DFT results

Formula & Symmetry & Case & Theory & Result \\
\hline
SrZn3Ga2 & P6/mmm & neutral Zn vacancy, 36-atom cell & GGA-PBEsol & density of electronic states g(E) within roughly 0.4 eV on either side of the Fermi level 0.348 states/eV per atom \\
Ti6CoS2 & P31m & - & GGA-PBEsol & density of electronic states g(E) within roughly 0.4 eV on either side of the Fermi level 0.755 states/eV per atom \\
MnGaAl & Amm2, No. 38 & - & GGA-PBEsol & density of electronic states g(E) within roughly 0.4 eV on either side of the Fermi level 0.558 states/eV per atom; spin polarisation near the Fermi level -0.36 %; Voigt–Reuss–Hill shear modulus 76.44 GPa; VRH-averaged elastic modulus E 187.1 GPa; highest spin magnetic moment among all atomic sites 1.396 μB; Voigt-Reuss-Hill Poisson ratio ν_VRH 0.224 \\
FePtCu2 & I-4m2, No. 119 & palladium substitutional on platinum, 1/8 substitution & r²SCAN & density of electronic states g(E) within roughly 0.4 eV on either side of the Fermi level 0.565 states/eV per atom; spin polarisation near the Fermi level -56.34 %; total magnetization of the cell 29.29 μB; highest spin magnetic moment among all atomic sites 3.342 μB \\